First-principles data

- Sn2SSe3 (Pmn21): PET-OMAD-S+D3(BJ) (machine-learned potential) mean atomic volume 23.2 Å^3/atom
- TiZnRhGa (I-4m2, no. 119): DFT (r2SCAN) mean atomic volume 14.2 Å^3/atom
- SnCSi (Imm2, no. 44): r²SCAN+SOC mean atomic volume 17.1 Å^3/atom
- Ga5P4Sb (Cm, no. 8): hybrid DFT (HSE06) mean atomic volume 21.9 Å^3/atom
- Ag2InBO4 (I-4, no. 82): vdW-DF3-opt2 mean atomic volume 12.5 Å^3/atom
- K2Cd2SSe2 (C2/m, no. 12): PET-OMAD-S (machine-learned potential) mean atomic volume 29.1 Å^3/atom
- Y2NiMg (P4/mmm, no. 123): DFT-LDA mean atomic volume 21.9 Å^3/atom
- HfTaGe (P4/nmm, no. 129): r²SCAN+SOC mean atomic volume 18.2 Å^3/atom
- HfMoTi2Si4 (Pm): DFT (PBEsol) mean atomic volume 14.8 Å^3/atom
- Be2Cd3STe4 (Imm2): DFT (PBEsol) mean atomic volume 26.6 Å^3/atom
- Ca5Se4Te (I4/m, no. 87), -1% (001) biaxial strain: WC mean atomic volume 26.2 Å^3/atom
- Pb3Sn2S2Se3 (R3m, no. 160): PET-OMat-S (machine-learned potential) mean atomic volume 28.0 Å^3/atom